First-principles data

compound & case & functional & remark & result \\
\hline
regular Si-Si bond near the SiO2/Si0.75Ge0.25(001) interface with Si0.75Ge0.25 strained to Si & 1.6 Å into the Si0.75Ge0.25 from interface 1, total charge 0, reaction: Si-Si + HF → Si-F + H-Si & HISS & one path at one site in one model; not checked against measurements & forward barrier height 2.26 eV \\
host-network oxygen near the interface of a-In2O3 covered by a-HfO2 & 5.5 Å into the amorphous HfO2 from interface 2, total charge +1, reaction: O-H → H on another O, sought towards the channel's middle & r2SCAN & one path at one site in one model; the reactants have a lower arrangement; not checked against measurements & forward barrier height 0.31 eV; energy difference between final and initial states, E_f − E_i 0.20 eV \\
trivalent Si center back-bonded to two N atoms and one O atom near the Si(001)/Si4O5N2 interface & 1.9 Å into the amorphous Si4O5N2 from interface 1, total charge 0, reaction: Si-H + HCl → Si-Cl + H2 & r2SCAN+rVV10 & one path at one site in one model; not checked against measurements & forward barrier height 1.76 eV; reverse energy barrier 2.06 eV; energy difference between final and initial states, E_f − E_i -0.30 eV \\
near-interface oxygen vacancy in a-HfO2/a-Al2O3 & 0.9 Å into the amorphous HfO2 from interface 1, total charge 0, reaction: among the atoms of the O vacancy + H2, a step that breaks Hf-H, Hf-H and Al-H and forms Hf-H, Hf-H and Al-H & RPBE & one path at one site in one model; a more direct path may be much lower; not checked against measurements & forward barrier height 1.62 eV; reverse energy barrier 1.62 eV \\